{"compound": "triclinic C14H13AgF6N5P", "space_group": "P-1", "method": "r²SCAN+rVV10", "average volume per atom [Å^3/atom]": 10.2}
{"compound": "hexagonal Rb2OsO3", "space_group": "P6_3/m", "method": "r²SCAN+rVV10 shifted to the HSE06 gap", "photon energy at which the direct absorption coefficient reaches 1 μm⁻¹ [eV]": 3.24, "calculated offset of the absorption onset above the band gap [eV]": 0.01, "photon energy at which the direct absorption coefficient reaches 10 μm⁻¹ [eV]": 3.26, "optical absorption coefficient for vertical transitions at a wavelength of 589 nm [per μm]": 0.00, "ideal solar cell efficiency for a 0.5 μm thick absorber with direct absorption only [%]": 0.6}
{"compound": "orthorhombic SrCr10O15", "space_group": "Cmce", "method": "r²SCAN+U", "energy offset ΔE to the next same-spin valence band [eV]": 0.00}
{"compound": "orthorhombic Sn3Se2S", "space_group": "Immm", "method": "r²SCAN+rVV10", "small-sphere absorption in water over the 400–700 nm range [μm²/μm³]": 8.3, "small-sphere absorption in water over the 700–1350 nm range [μm²/μm³]": 2.3}